{"formula": "a (001) superlattice of perovskite CaTiO3 and CaZrO3", "case": "1 and 1 cation planes in turn, stress-free", "xc": "HSE06 on r2SCAN+rVV10 geometries", "remark": "not checked against measurements", "energy relative to 0.5 perovskite CaTiO3 + 0.5 perovskite CaZrO3 [meV per formula unit]": 74.5}